Computed values

r²SCAN run on beta-Si₃N₄ in P6₃/m, point defect N_Si, q = -2, point group C1 (remark: the defect has a further local mode, which wasn't calculated) finished: mean distance from N to 2 N neighbours (for the defect's N) = 1.444 Å, net spin moment = 1 μB